Computed values

r2SCAN+rVV10//rev-vdW-DF2 gives OC(O)C(O)CC(O)O* → OC(O)CC(O)CO* + O* on Cu(111) (remark: the same calculation in rev-vdW-DF2 missed its lab check; a lower path, on which other bonds change too, may exist) a forward activation barrier from the adsorbed reactant of 1.40 eV.

RPBE//rev-vdW-DF2 predicts that Ru(C2H5)Cl(CO)3* → Ru(C2H4)Cl(CO)3* + H* on the Al-terminated RuAl(100) surface has a forward activation barrier from the adsorbed reactant of 1.80 eV.

r2SCAN+rVV10//rev-vdW-DF2 predicts that SiHOC(CH3)(CHC(CH3)(O))* → SiOC(CH3)(CHC(CH3)(O))* + H* on the Si-terminated IrSi(011) surface (b < a < c) (remark: the same calculation in rev-vdW-DF2 missed its lab check) has a forward activation barrier from the adsorbed reactant of 0.94 eV.

RPBE//rev-vdW-DF2 predicts that the elementary step H2* → 2H* on Mo(110) with a Cl precoverage of 5.3 × 10¹⁴ atoms/cm² (1.12 nm² cell) (remark: the reactant is unbound in this method, so this means little) has a forward activation barrier from the adsorbed reactant of 0.09 eV.

rev-vdW-DF2 predicts that the reaction Al(CH3CH(CH2)CH3)2* → Al(CH3CH(CH2)CH3)* + CH3CH(CH2)CH3* on Al-terminated θ-CuAl2(001) (remark: this method missed its lab check) has a forward activation barrier from the adsorbed reactant of 0.18 eV.

RPBE//rev-vdW-DF2 gives the reaction CH3CH2CH2C* → CH3CH2CHC* + H* on Al/Ni-terminated NiAl(110) a forward activation barrier from the adsorbed reactant of 0.93 eV.

optB88-vdW//rev-vdW-DF2 predicts that the reaction Ta((CH3)3CN)(N(CH3)2)* → Ta(N(CH3)2)* + (CH3)3CN* on Al-terminated Al3Ta(110) (remark: the same calculation in rev-vdW-DF2 missed its lab check) has a forward activation barrier from the adsorbed reactant of 1.72 eV.

RPBE//rev-vdW-DF2 gives the reaction Ta(CH3O)3(NH2)* → Ta(CH3OH)(CH3O)2(NH)* on N-terminated ε-TaN(10-11) a forward activation barrier from the adsorbed reactant of 1.20 eV.

rev-vdW-DF2 gives cyclo[CCCHCHCH]* → CCHCHCHC* on the Si-terminated (111) slab of NiSi2 (remark: this method missed its lab check) a forward activation barrier from the adsorbed reactant of 2.63 eV.

optB88-vdW//rev-vdW-DF2 gives the breakup of surface-bound SiCl2 into an adsorbed SiCl fragment and one chlorine adatom on the scandium/silicon-terminated (010) face of ScSi (c the shortest axis, b the longest) (remark: the same calculation in rev-vdW-DF2 missed its lab check; the barrier may be far too high, as the path may not begin at the reactant's lowest pose; only an estimate, as no saddle converged) a forward activation barrier from the adsorbed reactant of 0.65 eV and a transition-state energy relative to the gas-phase reactant of -2.64 eV.

optB88-vdW//rev-vdW-DF2 predicts that the splitting of surface-bound NH3 into surface-bound NH2 and H on the ruthenium (0001) surface already carrying 1.9 cyclopentadienyl ligands per square nanometer (1.59 nm² cell) (remark: the same calculation in rev-vdW-DF2 missed its lab check on clean surfaces' barriers) has a forward activation barrier from the adsorbed reactant of 1.12 eV and a reverse activation energy relative to the separately adsorbed products of 1.46 eV.

optB88-vdW//rev-vdW-DF2 gives the splitting of molecularly adsorbed I2 into 2 I adatoms on the Si-terminated (112) facet of tetragonal-phase MoSi2 (remark: the same calculation in rev-vdW-DF2 missed its lab check; the saddle is mainly another motion than the bond's breaking) a forward activation barrier from the adsorbed reactant of 0.04 eV and a transition-state energy relative to the gas-phase reactant of -1.26 eV.